Computed values

removal of one neutral iodine atom from IrI(CO)₃⁺ in vacuum to leave Ir(CO)₃⁺ | ωB97M-V//ωB97X-D3(BJ) (remark: not checked against measurements) | dissociation energy at 0 K: 1.93 eV